First-principles data

4H-SiC (P63mc), vacancy of C next to a vacancy of Si, 4H polytype, charge -3, spin 1/2, on the hexagonal site of C and the quasi-cubic site of Si, about Cs symmetry, nucleus: Si with 4 C at 1.88 Å, 3.06 Å from the atom with the most spin, mean of 2 alike
functional: PBEsol on HSE06 geometries
net unpaired spin inside the atomic Voronoi polyhedron: 0.020 electrons

β-N4Si3, silicon-site aluminum complexed with silicon-site carbon, charge 0, spin 1/2, about C1 symmetry, nucleus: Si with 4 N at 1.71 to 1.75 Å, 3.32 Å from the atom with the most spin
functional: DD-PBE0 on HSE06 geometries
net unpaired spin inside the atomic Voronoi polyhedron: 0.001 electrons